Q: What does r2SCAN give for a Ga atom (bonded to 4 O; 3.06 Å from the defect) at interstitial H (charge -1; as a hydroxyl; nearest metals Ga at 2.4 Å, In at 2.5 Å, In at 2.6 Å, In at 2.8 Å and Ga at 3.0 Å) in low-density a-InGaZnO4 model with ρ = 4.75 g·cm⁻³ (remark: not checked against measurements; a learned potential made the glass; it may ionize in a larger cell; metals trap two of the electrons, and in HSE06 such forms are almost never as stable as charge +1; without the cell's charged background, about 0.2 eV higher per unit of positive charge; with the core hole its sign may differ)?
A: The initial-state Ga 1s binding-energy shift (relative to its element's mean in the defect-free film) is -0.10 eV and the initial-state Ga 1s binding-energy shift (relative to the same atom without the defect) is -0.39 eV.